{"compound": "BiBr2F", "space_group": "#71", "method": "r2SCAN, of the electrons alone", "Δn": 0.644, "refractive index n": 2.098}
{"compound": "LaSeBr", "space_group": "Pnma", "method": "r2SCAN+rVV10", "theoretical density [g/cm³]": 5.83, "formation energy ΔEcp relative to the most competing phases [meV atom⁻¹]": 33, "E_coh [eV/atom]": 5.10}
{"compound": "AuKS2", "space_group": "#127", "method": "DFT-r2SCAN", "volume per atom [A^3/atom]": 24.8}
{"compound": "CaHSeI", "space_group": "#156", "method": "r2SCAN+rVV10", "volume per atom [A^3/atom]": 29.1}